At the r2SCAN+U with independent particles and r2SCAN+U's gap, at long wavelengths level, monoclinic Dy2VO5 in P2_1/c shows a static birefringence Δn (IPA) of 0.159 and a zero-frequency IPA refractive index n(0) of 2.11.
According to r2SCAN, monoclinic NiTeO4 in P2_1/c (temperature: 750) has a 4ph scattering rate Γ_4ph normalised by the total rate for heat-carrying modes at 750 K (BTE with r2SCAN force constants) of 9.6 % and a mean free path above which phonons carry half of the heat at 750 K (Boltzmann transport, r²SCAN) of 17.2 nm.
At the r2SCAN+rVV10 level, Sc2TeSe2 in Immm shows a theoretical Eg^dir of 1.50 eV.
According to r2SCAN0, rhombohedral Sc3AlO6 in R-3 has an ε(0) of 11.9.
At the linear response in r2SCAN level, Ti3VC4 in Cmmm shows an electron-phonon interaction constant λ of 0.50.
According to r2SCAN, C15b Laves phase MgCu4Sn has a mass density of 7.73 g/cm³, an energy relative to competing phases of -23 meV atom⁻¹, an E_coh per atom of 3.54 eV/atom and a density of states at the Fermi level of 0.14 per eV per atom.
At the HSE06 level, monoclinic NaMg2Al6VSi6O19(BO3)3(OH)3 in Cm shows a theoretical Eg^dir of 3.26 eV.
According to r2SCAN, K2HfO3 in P63/mcm has a bulk modulus of 86 GPa.
According to HSE06, anhydrite (calcium sulfate) has a theoretical bandgap energy of 8.18 eV.
At the LDA level, tetragonal Sc4In3Al in P4/mmm shows a V/N of 20.1 A^3/atom.
At the r2SCAN level, the hexagonal Hf5Ge3N (11-22) surface in P6_3/mcm shows a surface formation energy of 1.83 J/m^2.
According to r2SCAN, harmonic, rhombohedral PbAl2O(BO3)2 in R32 has a min. optical phonon freq. at Γ (DFT-r2SCAN, neg. if imag.) of 34 cm⁻¹, a r2SCAN maximum zone-center phonon frequency without the nonanalytic correction of 1282 cm⁻¹, a lowest r2SCAN phonon frequency at zone-boundary points q = G/2 (negative if imaginary) of 14 cm⁻¹, a frequency of the leading phonon instability in r²SCAN (negative, 0 if no mode is unstable) of 0 cm⁻¹, a highest r2SCAN phonon frequency of 1391 cm⁻¹ and an average phonon frequency (r2SCAN) of 526 cm⁻¹.
At the r2SCAN level, the (0001) surface of MnCo2Al4 in R-3m shows a surface formation energy of 1.92 J/m^2.
At the HSE06 level, monoclinic Cu2AlSe3 in Cc shows a ΔEf of -0.56 eV/atom.
At the r2SCAN+rVV10 level, tetragonal Mg4Te3Se in P-4m2 shows a highest principal lattice thermal conductivity (LTC) at 300 K from an r2SCAN phonon BTE calculation of 10.68 W/(m K).
According to DFT (r2SCAN), orthorhombic CuMnVO4 in Cmcm (start: r²SCAN) has a r²SCAN bandgap before the G₀W₀ correction of 1.24 eV.
According to r2SCAN, Ca2RhIrO6 in C2/m has a 1/α at 30.4 nm (TDDFT) of 10.9 nm, a 1/α at 58.4 nm (TDDFT) of 7.6 nm, a TDDFT reflectance at 30.4 nm of 4.12 % and a TDDFT reflectance at 58.4 nm of 8.4 %.
According to AMSET without the carriers' screening of phonons (r2SCAN's bands fitted to HSE06's, with spin-orbit coupling), antifluorite Mg2Ge in Fm-3m has a Seebeck coefficient calculated with AMSET at 900 K and an electron concentration of 10¹⁹ cm⁻³ of -273 μV K⁻¹, an intrinsic electron–polar-phonon scattering rate at 900 K of 83.4 per ps and a fraction of electron scattering due to polar phonons in the pure crystal at 900 K of 88 %.
At the r2SCAN level, hexagonal DyCuGe in P6_3mc shows a mass density of 8.84 g/cm³, an energy relative to competing phases of -59 meV atom⁻¹ and a density of states at the Fermi level of 0.15 per eV per atom.
At the r2SCAN level, orthorhombic Fe3B4 in Immm shows a bulk modulus of 265 GPa.
At the r2SCAN level, Hf4C3 in C2/c shows a net magnetic moment μ of 0.00 μB/atom.
At the r2SCAN level, orthorhombic La3Hg13 in Amm2 shows a mass density of 12.07 g/cm³, an energy relative to competing phases of 22 meV atom⁻¹, an E_coh per atom of 1.48 eV/atom and a density of states at the Fermi level of 0.53 per eV per atom.
At the r2SCAN+U level, the rhombohedral YMoF6 (02-21) surface in R-3 (remark: may be polar) shows a surface formation energy of 0.96 J/m^2.
According to r2SCAN+rVV10, monoclinic Y2Ir2Sn in C2/c has a theoretical bandgap energy of 0.00 eV.